DFT results

Within vdW-DF3-opt1, Hg3 Pt3 Sc2 Zr1 (space group Amm2) (remark: doubtful: it includes the strain energy of another functional's geometry) is found to have a formation enthalpy of -0.72 eV/atom.